{"formula": "monoclinic (P21/c) HfO2 with Y on 3.12% of the cation sites and P on 3.12% of the cation sites", "case": "stress-free, one quasi-random Hf30YPO64 cell", "xc": "r2SCAN+rVV10", "mean Born effective charge of Y [e]": 3.91, "mean Born effective charge of Hf [e]": 5.10, "mean Born effective charge of P [e]": 3.90, "mean Born effective charge of O [e]": -2.51}
{"formula": "Y,Ge-codoped polar orthorhombic (Pca2_1) HfO2 with Y on 12.5% and Ge on 6.25% of the cation sites and compensating vacancies on 3.12% of the O sites", "case": "0 GPa, Hf26Y4Ge2O62 quasirandom supercell, single configuration", "xc": "r2SCAN+rVV10", "mean Born effective charge of Y [e]": 3.98, "mean Born effective charge of Hf [e]": 5.13, "mean Born effective charge of Ge [e]": 3.91, "mean Born effective charge of O [e]": -2.54}